- InB₂P₂Sb (P3m1, no. 156), fixed GaB₂P₂Sb cell: PBEsol mean density of states in a window of roughly ±0.2 eV centred on E_F 0.178 states/eV per atom
- CdSb₂ (I4₁22, no. 98): MS-B86bl mean density of states in a window of roughly ±0.2 eV centred on E_F 0.127 states/eV per atom
- IrNb (P4/mmm, no. 123), uniaxial [001] strain of -1%: SCAN mean density of states in a window of roughly ±0.2 eV centred on E_F 0.750 states/eV per atom, Fermi-surface average of v_F 6.449 10⁵ m/s
- MgAuY₂ (Fm3̄m, no. 225): HSE06 mean density of states in a window of roughly ±0.2 eV centred on E_F 0.568 states/eV per atom, Fermi-surface average of v_F 5.541 10⁵ m/s
- Pd₂V (Immm, no. 71), (010) in-plane biaxial strain of +2%, no out-of-plane cell relaxation: HSE06 mean density of states in a window of roughly ±0.2 eV centred on E_F 0.680 states/eV per atom, Fermi-surface average of v_F 5.019 10⁵ m/s, energy relative to the unstrained structure 14.40 meV atom⁻¹, average in-plane stress (tensile positive) 7.771 GPa
- GaFe₄Hf₅ (P4/mmm, no. 123): LDA mean density of states in a window of roughly ±0.2 eV centred on E_F 0.627 states/eV per atom, Voigt–Reuss–Hill shear modulus 55.33 GPa, VRH-averaged elastic modulus E 150.5 GPa, c11 282.4 GPa, c12 93.78 GPa, c13 163.2 GPa
- SnInNi₃S₂ (R3̄m, no. 166), +0.75% biaxial strain parallel to (0001): HSE06 mean density of states in a window of roughly ±0.2 eV centred on E_F 0.302 states/eV per atom, energy relative to the unstrained structure 0.806 meV atom⁻¹, average in-plane stress (tensile positive) 1.075 GPa
- Co₂Ir₃W (C2/m, no. 12): r²SCAN mean density of states in a window of roughly ±0.2 eV centred on E_F 0.910 states/eV per atom, DOS spin polarization near E_F -37.26 %, maximum spin magnetic moment on a single atom 1.727 μ_B
- GaZn₂Pt (P6₃/mmc, no. 194): LDA (remark: doubtful: the k-mesh, or the interpolation on it, may be too coarse) mean density of states in a window of roughly ±0.2 eV centred on E_F 0.219 states/eV per atom
- D019 Co₃Mo: TPSS mean density of states in a window of roughly ±0.2 eV centred on E_F 0.732 states/eV per atom, DOS spin polarization near E_F -4.86 %, maximum spin magnetic moment on a single atom 0.430 μ_B
- TaNbW2C3 (R3m): v2-sregTM mean density of states in a window of roughly ±0.2 eV centred on E_F 0.443 states/eV per atom
- Hf₂KCl₆ (P3̄1m, no. 162): r²SCAN mean density of states in a window of roughly ±0.2 eV centred on E_F 0.887 states/eV per atom
- In₃Ta₂ (P4/m, no. 83): PBEsol+SOC mean density of states in a window of roughly ±0.2 eV centred on E_F 0.590 states/eV per atom
- GaNiHf₄N₂ (P6̄m2, no. 187), fixed Hf₄ZnGaN₂ cell: mBEEF (remark: doubtful: the cell isn't fully relaxed) mean density of states in a window of roughly ±0.2 eV centred on E_F 0.563 states/eV per atom
- PbCoNi₂ (F4̄3m, no. 216): LDA mean density of states in a window of roughly ±0.2 eV centred on E_F 1.497 states/eV per atom, Fermi-surface average of v_F 1.787 10⁵ m/s, DOS spin polarization near E_F -38.78 %, maximum spin magnetic moment on a single atom 0.456 μ_B
- Al₂Cu₂NiPtNb₂ (P4̄m2, no. 115): r²SCAN mean density of states in a window of roughly ±0.2 eV centred on E_F 0.494 states/eV per atom, Voigt–Reuss–Hill shear modulus 44.89 GPa, VRH-averaged elastic modulus E 124.7 GPa, c11 265.6 GPa, c12 117.1 GPa, c13 175.2 GPa
- AlMgY₂ (P4/mmm, no. 123): MS1 mean density of states in a window of roughly ±0.2 eV centred on E_F 0.554 states/eV per atom, Fermi-surface average of v_F 3.472 10⁵ m/s
- Sn₂MgPb₂Se₅ (R3̄m, no. 166), fixed Pb₂MgSn₂S₅ cell: TPSS mean density of states in a window of roughly ±0.2 eV centred on E_F 0.049 states/eV per atom
- CaEuFe4Si4 (Cmmm), -2% biaxial strain in the (010) plane: SCAN+rVV10 (remark: doubtful: the average over energy may be far from the value at the Fermi level itself, and can even change the other way) mean density of states in a window of roughly ±0.2 eV centred on E_F 0.915 states/eV per atom
- Sn₂Ag₂La (I4/mmm, no. 139): PBEsol mean density of states in a window of roughly ±0.2 eV centred on E_F 0.267 states/eV per atom
- Al₃Co₂Mo (P4/mmm, no. 123): PBEsol mean density of states in a window of roughly ±0.2 eV centred on E_F 0.603 states/eV per atom
- ordered Sn₀.₅Ge₀.₅TlP₂ (Fmm2, no. 42): LAK mean density of states in a window of roughly ±0.2 eV centred on E_F 0.185 states/eV per atom
- AuCoRu₆ (Pm3̄, no. 200): r²SCAN mean density of states in a window of roughly ±0.2 eV centred on E_F 1.253 states/eV per atom, DOS spin polarization near E_F 6.52 %, maximum spin magnetic moment on a single atom 1.947 μ_B
- LaCoGe (P4/nmm), -0.75% biaxial strain in the (001) plane: r²SCAN (remark: doubtful: it relaxed to a cell whose proportions differ from the given one's by over 8%) mean density of states in a window of roughly ±0.2 eV centred on E_F 0.676 states/eV per atom, DOS spin polarization near E_F -26.54 %, maximum spin magnetic moment on a single atom 1.387 μ_B, element-resolved orbital moment for the most magnetic element 0.061 μ_B, energy relative to the unstrained structure 1.167 meV atom⁻¹, average in-plane stress (tensile positive) -0.683 GPa